Simulation summary

r²SCAN+rVV10 gives a gain peak (mostly the C-H stretch of CH bonded to two C and Hf) in the infrared difference spectrum (after less before, reacting groups only, field normal to the surface, 20 cm-1 line width) of the step HfCp(NMe2)3 → Hf(C5H5)(NMe2)2* + NMe2* on bare Si(100), with buckled dimers (p(2×2)) (1.2 nm² cell) (remark: not checked against measurements; the product may have lower forms) an IR intensity increase ΔI per cell, as one line of the same peak height of 3.6 km/mol.